Si vacancy with added H near the interface of SiO2 on Si(001) (model 3), z = 3.4 Å into Si, with z = 0 at interface 1 | r2SCAN (remark: one site in one model; this method missed its lab check) | Si–H bond length in charge state -1 1.498 angstrom | Si-H stretch harmonic vibrational frequency in the -1 charge state 2044 cm^-1 | anharmonic Si–H stretching frequency, charge state -1 1926 cm^-1 | harmonic Si-D stretching-mode wavenumber in the -1 charge state 1471 cm^-1 | anharmonic stretch wavenumber of the Si-D bond, charge -1 1410 cm^-1
gaseous Si2H5Cl⁺, doublet, cation of: chlorodisilane | ωB97X-D3(BJ) | internuclear distance of the Si–H bond 1.472 angstrom | Si–Si distance 2.648 angstrom | internuclear distance of the Si–Cl bond 1.989 angstrom
Si vacancy with added 3 H near the interface of HfO2/SiO2 on Si0.75Ge0.25(001) strained to Si, depth 3.1 Å in Si0.75Ge0.25 from interface 1, upper Si0.75Ge0.25(001)/SiO2 interface | r2SCAN (remark: one site in one model; this method missed its lab check) | Si–H bond length in charge state 0 1.488 angstrom | Si-H stretch harmonic vibrational frequency in the 0 charge state 2168 cm^-1 | anharmonic Si–H stretching frequency, charge state 0 2085 cm^-1 | harmonic Si-D stretching-mode wavenumber in the 0 charge state 1560 cm^-1 | anharmonic stretch wavenumber of the Si-D bond, charge 0 1517 cm^-1
gaseous Si2H4⁻, doublet, anion of: disilene | ωB97X-D3(BJ) | internuclear distance of the Si–H bond 1.518 angstrom | Si–Si distance 2.308 angstrom
silicon dangling bond with three silicon neighbors after hydrogen addition, close to the interface of Al2O3 with Si(001), distance from interface 1 0.9 Å, within Si, upper (001) face adjoining Al2O3 | r2SCAN (remark: one site in one model; this method missed its lab check) | Si–H bond length in charge state 0 1.490 angstrom | Si-H stretch harmonic vibrational frequency in the 0 charge state 2178 cm^-1 | anharmonic Si–H stretching frequency, charge state 0 2113 cm^-1 | harmonic Si-D stretching-mode wavenumber in the 0 charge state 1567 cm^-1 | anharmonic stretch wavenumber of the Si-D bond, charge 0 1534 cm^-1